K3NaMoWO8 (space group P3m1), +1% uniaxial strain along [11-20]; SOGGA (remark: doubtful: the cells may differ in a second way, such as a distortion that only some of them made, so their differences needn't come from the stated change); energy relative to the unstrained cell -0.052 meV/atom; uniaxial stress, positive in tension 0.258 GPa